Simulation summary

crystal & space group & method & result \\
\hline
Fr1 Pb1 Sn1 & P4/nmm, No. 129 & r2SCAN & distance between the nearest lead and tin atoms 3.15 Å; distance between the nearest francium and tin atoms 4.04 Å \\
In1 Pt9 Sb2 & P4/mmm, No. 123 & r2SCAN & reflectivity (450 nm) 59 %; reflectivity (550 nm) 62 %; reflectivity (633 nm) 60 %; reflectivity (650 nm) 59 % \\
Ba7 Mo1 Nb4 O20 & P3m1, No. 156 & r2SCAN & ab-plane effective electron mass 16 m0 \\
Rh2 Si1 V1 & Cmcm, No. 63 & r2SCAN & average atomic basin volume of rhodium from Bader analysis 16.5 Å³; average atomic basin volume of vanadium from Bader analysis 9.7 Å³; average atomic basin volume of silicon from Bader analysis 10.8 Å³ \\
La1 Ru1 Zn2 & Pnma, No. 62 & r2SCAN & density of states at the Fermi level 0.63 per eV per atom \\
Pd1 Rh1 V2 & P4/mmm, No. 123 & r²SCAN+SOC & orbital moment μL of V for spins parallel to the c axis -0.010 Bohr magnetons; orbital contribution to the V magnetic moment with spins oriented along the a axis -0.007 Bohr magnetons \\
C14H18O10S2 & P-1, No. 2 & r²SCAN+rVV10 & bulk modulus B0 14 GPa \\
Cu1 I5 Li4 & R3m, No. 160 & r²SCAN+rVV10 & ab-plane effective electron mass 0.23 m0; electron effective mass along the c axis 2.5 m0 \\
SiTe2 & Ibam & r²SCAN+rVV10 & volume 34.6 Å3/atom \\
MgSn3 & P63/mmc & r2SCAN & imaginary part of the interband dielectric function at 0.5 eV 188; imaginary part of the interband dielectric function at 0.75 eV 117; imaginary part of the interband dielectric function at 1 eV 80; imaginary part of the interband dielectric function at 1.25 eV 56; imaginary part of the interband dielectric function at 1.5 eV 38; imaginary part of the interband dielectric function at 2 eV 26 \\
Ga1 Ir1 O5 Sr1 & C2/c, No. 15 & r2SCAN & O 2p orbital occupancy per atom 5.0; occupied O 2p band centre relative to the VBM -3.69 eV \\
Hf2 K2 O5 & Pnna, No. 52 & r2SCAN & magnitude of e²qQ/h at the Hf site 869 MHz; maximum hafnium nuclear quadrupole resonance (NQR) frequency 184 MHz \\
Fe1 Lu6 Sb2 & P-62m, No. 189 & r2SCAN & distance between the nearest lutetium and iron atoms 2.79 Å; distance between the nearest lutetium and antimony atoms 3.11 Å \\
C10H10Cu2O12 & P21/c, No. 14 & r²SCAN+rVV10 & O 2p orbital occupancy per atom 4.8; occupied O 2p band centre relative to the VBM -4.16 eV \\
C1 N2 V8 & C2/m, No. 12 & r2SCAN & imaginary part of the interband dielectric function at 3 eV 21; imaginary part of the interband dielectric function at 5 eV 8.6 \\
Cu3 Se8 & R-3, No. 148 & r2SCAN & average interband ε₂ between 800 and 2500 nm 16 \\
Ni1 O6 Pb1 Tl2 & C2, No. 5 & r²SCAN+U & average atomic basin volume of thallium from Bader analysis 16.5 Å³; average atomic basin volume of lead from Bader analysis 13.6 Å³; average atomic basin volume of nickel from Bader analysis 9.0 Å³; average atomic basin volume of oxygen from Bader analysis 12.2 Å³ \\
Y5AsSe5 & C2/m & r²SCAN+rVV10 & occupied Se 4p band center relative to the Fermi level -4.30 eV \\
LaRh2Ga9 & P6/mmm & r2SCAN & La 5d orbital occupancy per atom 2.0; occupied La 5d band center relative to the Fermi level -2.77 eV; La 4f orbital occupancy per atom 0.2; occupied La 4f band center relative to the Fermi level -1.65 eV; Rh 4d orbital occupancy per atom 8.3; occupied Rh 4d band center relative to the Fermi level -3.92 eV \\
Ba1 O7 Si2 Ti1 & C2, No. 5 & r2SCAN & magnitude of e²qQ/h at the Ti site 39.8 MHz; maximum titanium nuclear quadrupole resonance (NQR) frequency 8.48 MHz; electric field gradient (EFG) Vzz at silicon nuclei -3.84 ×10²¹ V/m²; asymmetry parameter of the electric field gradient at Si 0.54 \\
Hf6 Nb1 Rh5 & Immm, No. 71 & r2SCAN & volume 17.4 Å3/atom \\
Nb1 Pt6 Sn1 & P4/mmm, No. 123 & r2SCAN & volume 16.0 Å3/atom \\
Cu1 F6 Mg1 Sr1 & P-31c, No. 163 & HSE06 & computed min. direct gap 4.47 eV \\
BaTe3O8 & C2/c & r2SCAN & elastic modulus c44 28.6 GPa; elastic modulus c55 39.0 GPa; elastic modulus c66 20.9 GPa; elastic modulus c15 -8.9 GPa; elastic modulus c25 7.8 GPa; elastic modulus c35 17.9 GPa \\
Al1 Co1 Li4 O6 & C2, No. 5 & r²SCAN+U shifted to the HSE06 gap & refractive index at 589 nm normal to the ab plane 2.78; real part of the refractive index for E ∥ b at 589 nm 3.20; a-axis refractive index at 589 nm 3.23 \\
RbS3 & P-1 & r²SCAN+rVV10 & mh* at 13° from [111] 1.2 m0; mh* at 24° from [11−1] 6.1 m0; mh* at 5° from [1−11] 9.7 m0 \\
RuCuZnGa & F-43m & r2SCAN & volume 13.1 Å3/atom \\
B3 Cr1 V1 & Cmcm, No. 63 & r2SCAN & maximum sphere-projected spin moment 1.67 Bohr magnetons \\
C2H10Cl4N2Zn & P212121, No. 19 & r²SCAN+rVV10 & electric field gradient (EFG) Vzz at zinc nuclei -1.97 ×10²¹ V/m²; asymmetry parameter of the electric field gradient at Zn 0.86; magnitude of e²qQ/h at the Zn site 5.82 MHz; maximum zinc nuclear quadrupole resonance (NQR) frequency 1.57 MHz \\
Hf1 Sc1 Si4 & Amm2, No. 38 & r2SCAN & maximum ρλ over the transport axes 35.7 ×10⁻¹⁶ Ω m² \\
Cr2 O6 Sr3 & I4/mmm, No. 139 & r²SCAN+U & average Sr Bader charge 1.58 e; average Cr Bader charge 1.75 e; average O Bader charge -1.38 e \\
C9H11N3O2S & P-1, No. 2 & r²SCAN+rVV10 & electron DOS mass mde 2.2 m0; CB effective density of states at 300 K 8e+19 cm⁻³; energy difference between the first and second conduction bands 0.34 eV; hole mass 6.2 m0; DOS effective mass m*_DOS (holes) 7.0 m0; effective DOS Nv (T = 300 K) 4.6e+20 cm⁻³ \\